Calculated properties

slab model of the orthorhombic Pca21 Hf₀.₅Zr₀.₅O₂ (001) surface (free-standing, 4 cation layers), polar axis c, Hf and Zr in alternate planes, with 1 × (F⁻ added on the positive face and O replaced by F on the negative face) per 26 Å² cell / r2SCAN+rVV10 (remark: not checked against measurements) / surface energy (mean of both faces, relative to the crystal and free HF and H2O at 0 K): 1.3 J/m2 / energy relative to the bulk monoclinic (P21/c) phase and free HF and H2O at 0 K: 557.5 meV per cation / energy of the crystal that it was cut from relative to the bulk monoclinic (P21/c) phase: 39.3 meV per cation / vacuum level at the polarization's positive face minus that at its negative face: -1.02 eV
slab model of the orthorhombic Pca21 HfO₂ (010) surface (free-standing, 4 cation layers), polar axis c, in-plane lattice relaxed, with areas as cut, bare / HSE06 on r2SCAN+rVV10 geometries (remark: not checked against measurements) / surface energy (mean of both faces): 1.9 J/m2 / energy relative to the bulk monoclinic (P21/c) phase: 844.0 meV per cation / energy of the crystal that it was cut from relative to the bulk monoclinic (P21/c) phase: 72.4 meV per cation / magnitude of the difference between its faces' vacuum levels: 0.00 eV
m-ZrO₂ (1̄11) slab in vacuum (P21/c, 5 cation layers), with 2 H2O taken up on each face per 44 Å² cell / one-shot HSE06 on r2SCAN+rVV10 orbitals and geometries (remark: the same calculation in r2SCAN+rVV10 missed its lab check) / surface energy (mean of both faces, relative to the crystal and free H2O at 0 K): 0.2 J/m2 / energy change from the bare film (per H2O taken up, negative if favorable): -1.141 eV